Formula  Space group  System  measured  Method  Remark  Net magnetic moment [μB per atom]
Ni  -  -  saturation moment per atom 0.61 μB (fcc)  DFT (PBE)  -  0.6
Ag8O6V  P63cm  -  -  r2SCAN meta-GGA  -  0.0
F6NiPt  R-3  -  saturation moment per atom 0.136 μB (LiSbF6 type, 4.2 K, magnetization vs 1/H)  HSEsol  -  0.2
Au2CdPr  Fm-3m  (001) in-plane biaxial strain of +2.25%, no out-of-plane cell relaxation  -  DFT (PBEsol)  not the ground state  0.6
MnNi6V  Pmm2  under +1.5% shear between [010] and [100]  -  DFT (PBEsol)  -  0.4
ScMn6Sn6  P6/mmm  spins alternating (0001) planes  -  r2SCAN meta-GGA  -  0.0
V9Ru2Ni2Ge  I4/mcm  -  -  DFT (PBE)  -  0.0
B4CrMo  P6/mmm  +2.25% axial strain in the [1-100] direction  -  DFT (PBEsol)  -  0.0